{"compound": "gold indium antimonide (Au6InSb)", "space_group": "No. 187", "method": "r2SCAN", "remark": "doubtful: it relaxed to a cell whose proportions differ from the given one's by over 8%", "volume [Å³/atom]": 19}
{"compound": "LaPd2Ga intermetallic", "space_group": "No. 194", "system": "(10-10) surface plane, 3.8 Å thick", "method": "HSE06", "theoretical bandgap [eV]": 0.0}
{"compound": "ordered GaP0.6As0.4(100) surface", "space_group": "No. 44", "system": "7.8 Å thick", "method": "TASK", "conduction band minimum below the vacuum level [eV]": 3.5}
{"compound": "BaMg2AgGe", "space_group": "I4mm", "system": "Zn substituting for Ge, 1 in 5", "method": "HSE06", "remark": "doubtful: it includes the strain energy of another functional's geometry", "energy of substitution [eV]": 1.3}
{"compound": "L10 VRh", "system": "Mo_V, 1 of 16 replaced", "method": "HSE06", "energy of substitution [eV]": 0.3}
{"compound": "AlB2-type vanadium diboride", "space_group": "No. 191", "system": "Ga_B, 1 of 16 replaced", "method": "optB88-vdW", "N(E) within ~0.4 eV of EF [states/eV per atom]": 0.420}
{"compound": "Pb4SnSe2Te3(010) surface", "space_group": "No. 8", "system": "6.7 Å thick", "method": "r²SCAN+rVV10", "remark": "doubtful: it includes the strain energy of another functional's geometry", "surface energy γ [J/m^2]": 0.5}
{"compound": "Ca3Mg2In3 intermetallic", "space_group": "No. 71", "system": "(010) surface plane, 4.9 Å thick", "method": "r2SCAN", "E_vac − EF [eV]": 2.6}